{"formula": "amorphous HfO2 with 6.7 OH per nm²", "case": "reaction Hf(NMe2)4 → HfC8H24N4(H)* (in which the surface's O-H bond parts, with what it took from the surface in brackets; Hf(NMe2)4 = tetrakis(dimethylamido)hafnium) at a full inhibitor layer of butanoic acid (bound by nPrCOOH + OH* → C4H7O2* + H2O; 5.0 per nm²), 1.19 nm² cell, gas at 10 Pa", "xc": "transition-state theory on rev-vdW-DF2//r²SCAN+rVV10", "remark": "not checked against measurements; a higher saddle may lie on the way; a surface atom is drawn up, over an unknown barrier; an unconfirmed saddle; one patch of a glass that a learned potential made; with estimated vibrations", "log10 of the rate constant of the reaction from the adsorbed state in s⁻¹ (250 °C)": -21.4}